According to r2SCAN+rVV10, an unsupported 6-cation-layer HfO2 (101) slab cleaved from the tetragonal P42/nmc phase (indexed on a 3.6 × 3.6 × 5.2 Å cell, bare, doped with 2 Sc for Hf and 1 O vacancy per 45 Å² cell, dopants in the middle layers) (remark: not checked against measurements; includes the doped film's leaving its phase) has an average change in bond vectors upon doping, cation layer 1 counted inward from the surface, mean over both sides of 0.52 angstrom, an average change in bond vectors upon doping, cation layer 2 counted inward from the surface, mean over both sides of 0.53 angstrom and an average change in bond vectors upon doping, cation layer 3 counted inward from the surface, mean over both sides of 0.54 angstrom.
According to r2SCAN on r2SCAN+rVV10 geometries, a C atom (bonded to H, 2 C and Ru; one of 5 alike) of intact adsorbed RuCpEt(CO)2 on clean W(110) (coverage 0.88 per nm²) (remark: a charge-transfer final state, so the main line may lie higher) has an atoms-in-molecules (AIM) charge on C with the core vacancy present and its charge counted of -1.23 e and a ΔN_Bader of the adsorbate (core-hole state minus ground state, overestimates charge transfer) of 0.79.
According to r2SCAN+rVV10, a perovskite cell of 8 SrTiO3 units with co-substitution of 4 Sr by Ba and 4 Ti by Hf (one quasi-random cell, stress-free, space group Cc) (remark: not checked against measurements) has an effective number of nearest neighbors around Ba of 11.3, a maximum displacement d_max of Ba from its ideal site of 0.10 angstrom, an average bond length at the Ti sites of 1.949 angstrom, a shortest Ti–ligand distance of 1.825 angstrom, an effective number of nearest neighbors around Ti of 5.3 and a maximum displacement d_max of Ti from its ideal site of 0.19 angstrom.
At the transition-state theory with Eckart tunneling on CCSD(T)//ωB97X-D3(BJ) level, the homogeneous gas reaction in which SnH2Cl2 and SiH4 swap ligands to yield SnH3Cl and SiH3Cl (remark: not checked against measurements; its basis overbinds saddles with such heavy atoms, so the barrier is probably too low) shows a log10 of the bimolecular rate constant in cm³/(molecule·s) at 100 °C (high-pressure limit) of -32.9, a log10 of the bimolecular rate constant in cm³/(molecule·s) at 200 °C (high-pressure limit) of -28.7, a log10 of the bimolecular rate constant in cm³/(molecule·s) at 300 °C (high-pressure limit) of -25.9 and a log10 of the bimolecular rate constant in cm³/(molecule·s) at 400 °C (high-pressure limit) of -23.9.
According to r2SCAN+rVV10, ClF3 adsorbed on Si(111), with one CH3 on each top Si atom (coverage 0.87 per nm², reacted: split into FCl (unbound), CH3F (with CH3 from the surface, unbound) and F (on Si), 2 Cl-F bonds opened) has a shortest F_ads–Si_surf bond distance of 1.65 angstrom and a shortest F_ads–C_surf bond distance of 1.41 angstrom.
At the HISS level, N_O with added H near the a-HfO2/a-In2O3 interface (2.3 Å into the amorphous In2O3 from interface 1) (remark: one site in one model; a metastable level in HSE06; the passivant doesn't stay bonded at the defect; includes a wider rearrangement of the stack; the same calculation in HSE06 missed its lab check) shows a (+4/+3) charge transition level above the VBM of amorphous In2O3 of 1.56 eV.
At the r2SCAN+rVV10 on rev-vdW-DF2 geometries level, an ordered monolayer of the amine C8H19N (R-NH2 → RNH2*, R = octyl) on bare tetragonal SrTiO3(001), TiO2-ended (3.3 molecules per nm², 1 per cell) (remark: this kind of calculation missed its lab check; such changes were mostly too negative) shows a vacuum level shift ΔE_vac on coating, excluding band bending of -2.14 eV.
According to RPBE, Al diffusion along the Σ13 (320)[001] symmetric tilt grain boundary in fcc Cu (remark: the same calculation in r2SCAN missed its lab check) has a migration energy of the substitutional aluminum–copper vacancy complex along [001] of 0.55 eV, a migration energy of the substitutional aluminum–copper vacancy complex along [2-30] of 1.12 eV, an E_m^[001] (Al interstitial/interstitialcy) of 0.82 eV and an E_m^[2-30] (Al interstitial/interstitialcy) of 1.21 eV.
At the r2SCAN+rVV10 level, the RuO2/AlN/RuO2 stack in short circuit ((0001)-oriented wurtzite film, O-terminated (101) electrodes) (8 cation planes thick, rutile RuO2 strained to fit the film, single domain, polarized from bottom to top, with one N vacancy in the outermost layer at the top interface, one per 50 Å², neutral cell, planes counted from the interface that the polarization points away from) (remark: not checked against measurements; an electrode reconstructed) shows a defect-induced Δ(E_band − E_F) in cation plane 7 of -0.37 eV and a defect-induced Δ(E_band − E_F) in cation plane 8 of -0.42 eV.
At the binary-encounter-Bethe (BEB) theory on G0W0 levels//ωB97X-D3(BJ) level, gaseous MoMeF5 (name: pentafluoro(methyl)molybdenum) (remark: not checked against measurements) shows a 200 eV total electron ionisation (EI) cross-section of 11.7 Å², a 500 eV total electron ionisation (EI) cross-section of 7.62 Å² and a 1000 eV total electron ionisation (EI) cross-section of 4.82 Å².
According to rev-vdW-DF2 on r2SCAN+rVV10 geometries, one O atom on free-standing monolayer 1H-WSe2 with two Se vacancies, one in each face and as close as they can be (remark: r2SCAN+rVV10 missed the one such barrier measured; bonds of the sheet break open; only between two bound sites, not for getting free; assumes that the spin changes freely; leaving the opening costs more; partly strain, at r2SCAN+rVV10's lattice constant) has an energy barrier for passing through the sheet from the landing site of 1.74 eV.
According to r2SCAN+rVV10, the etch step (*N)3SiF + HF(g) → (*N)2SiF2 + *NH (HF breaking the Si-N back bond, with a neighbouring group of the surface as the proton's relay) on β-Si3N4(10-10) with NH2 and NH coverages of 4.5 and 4.5 nm⁻² (1.32 nm² cell) has a vacuum-aligned HOMO level of the starting slab of -5.01 eV, an E_LUMO (slab, before reaction, vs. vacuum) of -0.74 eV and an outward supercell dipole with surface-bound products minus that of the starting surface of -0.03 e Å.
According to RPBE//rev-vdW-DF2, the reaction Ni(EtCp)2(g) + SiH4(g) → NiSi(s) + EtCpH(g) + cyclo[C(CHCH3)CHCHCHCH](g) + 2 H2(g) (EtCpH: 1-ethylcyclopentadiene) (remark: this method missed its lab check, putting depositions too far uphill) has an electronic contribution to the reaction energy of -0.96 eV, a Δ_rG at 200 °C, p_i = 1 bar for every gas of -2.32 eV, a Δ_rG at 300 °C, p_i = 1 bar for every gas of -2.57 eV and a Δ_rG at 400 °C, p_i = 1 bar for every gas of -2.83 eV.
According to HSE06 (partly with r2SCAN force constants) + T-matrix and Boltzmann transport, Nb on Si's site in 4H-SiC (P63mc) (4H polytype, quasi-cubic (k) Si site, neutral, 1 unpaired electron, 1e20 defects/cm³, averaged over directions) (remark: the same calculation in r2SCAN missed its lab check; leaves out scattering by the defect's spin or reorientation; rough, as its electronic state depends on the k-points; the force constants are rough) has a phonon thermal conductivity at 200 K of 175 W/(m K), a phonon thermal conductivity at 400 K of 106 W/(m K) and a phonon thermal conductivity at 600 K of 79.2 W/(m K).
According to hybrid DFT (HSE06), Cl incorporated on the O sublattice next to La incorporated on the Zr sublattice in monoclinic ZrO2 (charge -1, spin 1/2, on the O site with 3 Zr at a mean 2.09 Å, about C1 symmetry, nucleus: Zr with 6 O at 2.05 to 2.30 Å and 1 Cl at 2.49 Å, with the most spin) (remark: hardly checked against measurements for such a metal; the orbital term is left out, and may be large; the isotropic part lacks core polarization) has a b(⁹¹Zr) (axial hf coupling, A∥ = a + 2b) of 10.2 MHz.
At the DD-PBE0 on HSE06 geometries level, La on Al's site next to interstitial O in alpha-Al2O3 (R-3c) (charge +2, spin 1, about C1 symmetry, nucleus: O with 3 Al at 1.88 to 2.01 Å and 1 O at 2.10 Å, with the most spin) shows a ¹⁷O Fermi contact term of -32.9 MHz, an anisotropic part b of the ¹⁷O hyperfine interaction (A∥ = a_iso + 2b) of -49.0 MHz, an eQV_zz/h at the ¹⁷O nucleus of -10.2 MHz and a site spin magnetisation (Voronoi-cell integration) of 0.600 electrons.
At the LAK on r2SCAN geometries level, an H atom (neighbours Ga at 1.74 Å (which has 3 O), Ga at 1.76 Å (3 O); nearest O at 2.65 and 2.70 Å) at an O vacancy holding one H (charge +1; as H on metal; the missing O was bonded to 1 In and 2 Ga; nearest metals Ga at 1.9 Å, Ga at 1.9 Å, In at 2.4 Å, In at 3.4 Å and Ga at 3.5 Å) in amorphous ternary oxide containing indium and gallium in a mole ratio of 1 to 1 (remark: such values missed their lab check, which had only other elements; a learned potential made the glass; the sign means little, as η is near 1) shows a C_Q(²H) of 0.047 MHz and an EFG asymmetry parameter η of 0.90.
According to HISS, a normal Ge-Ge bond in the near-interface region of GeO2 on (001)-oriented Ge (model 2) (0.0 Å into the Ge from interface 1, total charge 0, reaction: Ge-Ge + H2O → Ge-OH + H-Ge) (remark: one path at one site in one model; the bonds that change differ from those named; not checked against measurements) has an E_a,fwd of 1.99 eV, an activation energy of the reverse reaction of 1.23 eV and an energy of reaction (final minus initial state) of 0.76 eV.
At the r2SCAN+rVV10 level, HfO2 (polar orthorhombic, No. 29) doped with Al on 3.12% of cation sites and H on 1.56% of anion sites (stress-free, one quasi-random Hf31AlO63H cell, uniform polarization reversal with the polar and spacer layers swapping roles) (remark: not checked against measurements; another path to the same state is lower) shows an energy barrier for polarization reversal of 93.5 meV per formula unit.
According to PBE0-D3(BJ)//ωB97X-D3(BJ), the gas-phase reaction B(CH3)2(OCH3) + CH3OH → B(CH3)(OCH3)2 + CH4 has an enthalpy of reaction at 298 K of -131.3 kJ mol⁻¹.
At the DFT (r2SCAN) level, PtAl2 (Fm-3m) (fluorite-type structure, in compression along [111], other stresses relaxed) (remark: past the first instability in r2SCAN) shows a transverse strain ε_⊥ orthogonal to [1-10] and the load under an applied compressive strain of 20% of 6.9 %, a transverse strain ε_⊥ orthogonal to [1-10] and the load under an applied compressive strain of 22% of 7.6 % and a transverse strain ε_⊥ orthogonal to [1-10] and the load under an applied compressive strain of 24% of 8.5 %.
At the LAK on r2SCAN geometries level, a Ga atom (bonded to 4 O; 3.27 Å from the defect) at an O vacancy holding two H (charge +2; as one H on metal and a hydroxyl; the missing O was bonded to 3 Ga; nearest metals Ga at 1.8 Å, Ga at 1.9 Å, Ga at 2.3 Å, Ga at 3.0 Å and Ga at 3.7 Å) in amorphous form of Ga2O3 (remark: such values missed their lab check; a learned potential made the glass) shows a ⁷¹Ga quadrupole coupling C_Q (eQV_zz/h) of 12.0 MHz.
According to HSE06-D3(BJ)//r2SCAN+rVV10 with a ωB97M-V cluster correction, the etch step (*O)SiF3 + ClF3(g) → *OClF2 + SiF4(g) (ClF3 breaking the last Si-O back bond; once the site has reacted with 1 HF) on fluorine-terminated (0001) surface of α-quartz SiO2 (9.7 F atoms per nm²) (1.44 nm² cell) (remark: not checked against measurements) has a pre-reaction adsorption energy (negative = favorable) of -0.18 eV, a reaction energy from separated reactants to separated products of 0.12 eV and a reaction energy from separated reactants to adsorbed products of -0.10 eV.
At the PBEsol on r2SCAN geometries level, an extra Ag atom in organosilicate glass (SiCOH) with CH2 as a quarter of its bridges (charge 0, mean over cells) (remark: not checked against measurements; the glass is a bond-switching model) shows an energy barrier to migrate 10 Å from the most stable site of 0.22 eV.
At the HSE06 ΔSCF on r2SCAN+rVV10 geometries level, a surface O atom (bonded to H and Zn, and to Si of the adsorbate; 0.6 Å above the adsorbate-free surface's top heavy atom) beside intact adsorbed trisilylamine on (0001)-oriented wurtzite-phase ZnO, surface-hydroxylated to 5.6 bridging OH groups/nm² (coverage 0.92 per nm²) (remark: its lab check passed, but had no case like this; the slab has an unscreened polarization field; the slab's own field lowers the top's lines by roughly 0.2 eV against the substrate's; at best metastable, as a reacted form is lower; a bond of the surface opens) shows an O 1s core-level binding energy (CLBE, from the surface's pre-adsorption vacuum level, aligned to one measured peak) of 535.44 eV and a binding energy offset of the oxygen 1s photoemission peak from the substrate's own peak of 2.33 eV.
At the ωB97X-D3(BJ) level, the prereactive complex for MoOCl4(g) + SiH3OSiOSiH3(g) → MoO(SiCl(OSiH3)2)Cl3(g) (singlet; second reactant: a molecular model of a twofold Si, which is a silylene; surface modeled: silica) shows a ΔS(298 K, 1 bar) relative to separated reactants of -151.8 J/(mol K) and a Hirshfeld charge of the first reactant fragment of -0.11 e.
According to ωB97M-V//ωB97X-D3(BJ), the gas-phase protolysis Nb(CH3)3Cl2 + HI → Nb(CH3)2Cl2I + CH4 (remark: this method missed its lab check on transition metals' reaction enthalpies) has an enthalpy of reaction at 298 K of -133.5 kJ mol⁻¹, a molar Gibbs energy change on reaction at 100 °C and a pressure of 1 bar of -129.7 kJ mol⁻¹, a molar Gibbs energy change on reaction at 200 °C and a pressure of 1 bar of -128.9 kJ mol⁻¹, a molar Gibbs energy change on reaction at 300 °C and a pressure of 1 bar of -127.8 kJ mol⁻¹ and a molar Gibbs energy change on reaction at 400 °C and a pressure of 1 bar of -126.6 kJ mol⁻¹.
According to HSE06 on r2SCAN geometries, an In atom (bonded to 5 O and 1 H; to 5 O without the defect; 2.04 Å from the defect) at an O vacancy holding one H (charge +1; as H on metal; the missing O was bonded to 3 In and 1 Zn; nearest metals Zn at 2.0 Å, In at 2.1 Å, In at 2.2 Å, In at 2.8 Å and In at 3.5 Å) in amorphous ternary oxide containing indium and zinc in a mole ratio of 2 to 1 (remark: such values missed their lab check, which had only other elements; a learned potential made the glass) has a ¹¹⁵In nuclear quadrupole coupling constant (C_Q) of 163 MHz.
At the PBEsol ΔSCF on HSE06 geometries level, an O atom (bonded to 1 Si at 1.63 Å and 2 Zr at 2.12 to 2.19 Å; 5.0 Å from the defect's centre; 0.1 Å into the amorphous ZrO2 from the interface) at an O vacancy (charge 0; 2.8 Å into the amorphous ZrO2 from the interface) in a stack of amorphous ZrO2 on amorphous SiO2 (remark: atoms' shifts narrowly missed their lab check; one small model of the interface; includes a wider rearrangement of the stack; atoms move off their sites) shows a ΔBE(O 1s) vs. the interior mean of defect-free amorphous ZrO2 of 0.78 eV, an initial-state component of the O 1s binding-energy shift, referenced to the average peak position inside the pristine a-ZrO2 of 0.27 eV and an O 1s binding energy shift arising from final-state effects, relative to the average line inside the amorphous ZrO2 in the absence of the defect of 0.51 eV.
At the DFT (r2SCAN) level, an In atom (bonded to 5 O; 3.94 Å from the defect) at an O vacancy (charge +2; the missing O was bonded to 1 In, 1 Ga and 2 Zn; nearest metals Ga at 2.0 Å, Zn at 2.1 Å, Zn at 2.5 Å, In at 2.7 Å and Ga at 3.5 Å) in a-In–Ga–Zn–O with cation ratio In:Ga:Zn = 1:3:2 (remark: such values missed their lab check, which had only other elements; a learned potential made the glass; includes a lasting rearrangement of the glass) shows a ¹¹⁵In nuclear quadrupole coupling constant (C_Q) of 201 MHz and an EFG asymmetry parameter η of 0.39.
According to PW6B95-D3(BJ)//ωB97X-D3(BJ), the gas-phase reaction CrO2Cl2 + HI → CrO2ClI + HCl (remark: the same calculation in ωB97M-V missed its lab check on transition metals' reaction enthalpies) has an enthalpy of reaction at 298 K of -15.1 kJ mol⁻¹.
At the r2SCAN+rVV10//rev-vdW-DF2 level, the reaction HfCpNCl* → HfCpCl* + N* on Hf/N-terminated HfN(100) (remark: the same calculation in rev-vdW-DF2 missed its lab check) shows a forward activation barrier from the adsorbed reactant of 2.68 eV.